tetragonal LaHfCu2 [P4/mmm, No. 123]; HSE06; bulk modulus: 79 GPa
trigonal ordered MgSe0.5Te0.5 [P3m1, No. 156]; r2SCAN; volume: 29.8 Å³ per atom
tetragonal TaMoW6 [P4/mmm, No. 123]; PBEsol; elastic constant C44: 132.9 GPa; Poisson's ratio (Hill average): 0.294; longitudinal speed of sound in a polycrystal: 5.253 km/s; transverse speed of sound in a polycrystal: 2.839 km/s; elastic Debye temperature: 375.6 K
rutile-type ruthenium dioxide, +3.6% shear strain between [110] and [001]; r2SCAN (remark: doubtful: the average over energy may be far from the value at the Fermi level itself, and can even change the other way); density of states within about 0.2 eV of the Fermi level: 0.511 states/eV per atom